DFT results

crystal, symmetry, case, method, remark, result
Si diffusion in bulk fcc Al, -, -, PBEsol, the same calculation in r2SCAN missed its lab check, sum of migration energy and any defect formation energy 1.28 eV
missing oxygen atom in an amorphous InGaZnO4 network quenched at 3 K/ps, -, "Δμ = 0 relative to ½O2, EF = CBM, sample 1 with 168 atoms", HISS, a learned potential made the glass; not checked against measurements, "formation energy E^f[X^q] of the lowest-energy site, q = 0 3.02 eV"
amorphous In-Zn-O with In:Zn = 1:3, -, "Zn atom (bonded to 4 O; 2.31 Å from the defect) at interstitial H (charge -1; as a hydroxyl; nearest metals Zn at 2.3 Å, Zn at 2.4 Å, In at 2.7 Å, Zn at 2.7 Å and Zn at 2.8 Å)", LAK on r²SCAN geometries, "such values missed their lab check; a learned potential made the glass; it may ionize in a larger cell; metals trap two of the electrons, and in HSE06 such forms are almost never as stable as charge +1", ⁶⁷Zn quadrupolar coupling constant C_Q -14.9 MHz
clean Ru(0001), -, "O atom (bonded to H and C, and to Ru of the surface) of intact adsorbed CF3COOH, at a coverage of 0.99/nm²", r²SCAN ΔSCF on r²SCAN+rVV10 geometries, not checked against measurements, "oxygen 1s binding energy plus the work function of the adsorbate-free surface, relative to the 1s binding energy of oxygen bonded to hydrogen and carbon in CF3COOH vapor -3.81 eV; initial-state part of the O 1s shift (relative to O bonded to H and C in gaseous CF3COOH, after adding the adsorbate-free surface's work function) -0.28 eV; final-state (screening) part of the O 1s shift (relative to O bonded to H and C in gaseous CF3COOH, after adding the adsorbate-free surface's work function) -3.53 eV"
HfZrO4 (hafnium zirconium oxide), #7, "Ga–H defect pair (Ga_Hf–H_i), polar orthorhombic phase, Hf and Zr in alternate (001) planes, charge -2, C1 symmetry, atom: the defect's H, with 1 Zr, 2 Hf and 5 O as neighbours", r2SCAN, the structure may be metastable in r2SCAN, highest local vibrational mode (LVM) frequency with only this atom allowed to move 1519 cm⁻¹; single-atom vibrational frequency along the axis of intermediate stiffness with all other atoms frozen 1361 cm⁻¹; single-atom vibrational frequency in the softest direction with all other atoms frozen 1079 cm⁻¹
supported Ir_5 cluster on hydroxylated α-Al2O3(0001) at a bridging-OH density of 15.3 nm⁻², -, energetically best arrangement flat on the substrate, r²SCAN+rVV10, the flat form isn't level, "min. d(Ir–Ir), intracluster 2.21 angstrom; d_min to surface O 2.11 angstrom; total Bader charge of the cluster -0.10 e; Σm_Hirshfeld over the cluster atoms (spin only) 2.9 Bohr magnetons; E_adh, frozen free-cluster reference (positive = bound) 3.18 eV"
the reaction SiN* → N* + Si* on Si-terminated C54-TiSi2(111), -, -, harmonic transition-state theory on rev-vdW-DF2, this method missed its lab check on barriers; the surface itself rearranges, "common logarithm of the rate constant of the back reaction in s⁻¹ per site, at 300 °C and unit coverages 8.0"
Cu, #225, Rh_Cu at the unstable stacking fault along the 1/2[1-10] slip path on (110), PBEsol on r²SCAN geometries, not checked against measurements, "E_seg at the site nearest the fault plane, negative for binding 0.212 eV; ΔE_seg (most favorable site near the fault, negative = segregation favored) 0.006 eV"
wurtzite GaN with Be on 4.17% of the cation sites and O on 4.17% of the anion sites, -, "stress-free, one quasi-random Ga46Be2N46O2 cell, uniform polarization reversal through the layered hexagonal structure", r²SCAN+rVV10, not checked against measurements, "ferroelectric switching energy barrier 465.4 meV per formula unit; energy of the switched state relative to the initial state, with the dopant sites unchanged 0.9 meV per formula unit; Psp (half the switching charge along c) 133.4 μC/cm2"
gas-phase dissociation GaMe2(NSi2H6) → GaMe(NSi2H6) + CH3, -, -, r²SCAN-D4//ωB97X-D3(BJ), not checked against measurements, bond cleavage energy at 0 K 2.99 eV
isolated slab with 4 metal-atom layers built from bulk non-polar Pbcn HfO2 in the (010) orientation, -, "clean slab, indexed to a 4.9 × 5.7 × 5.2 Å bulk cell", HSE06 on r²SCAN+rVV10 geometries, this method missed its lab check; the k-mesh can miss a band edge, IE from the bulk valence band edge (two-face mean) 8.61 eV
H_i in a-In-Zn-O (In:Zn = 1:5), -, "2-Zn environment, 4-site mean", HSE06, a learned potential made the glass; not checked against measurements; a larger cell would probably lower r2SCAN's barrier at most sites, "min. single-hop energy barrier for hydroxyl formation from H bound to metal, charge state -1 1.11 eV"